an O vacancy with added 2 F near the interface of amorphous HfO2 on amorphous SiO2 (model 2), 1.0 Å into the amorphous HfO2 from interface 1 | HSE (remark: one site in one model; a lower structure may be missing; not checked against measurements) | dissociation energy into 2 separate interstitial F atoms 6.0 Å into amorphous HfO₂ (positive if bound), Fermi level at the valence band maximum of amorphous HfO₂: 2.63 eV | F binding energy, positive when bound, referenced to 2 separate F_i 6.0 Å into a-HfO₂, EF at mid-gap of a-HfO₂: 2.63 eV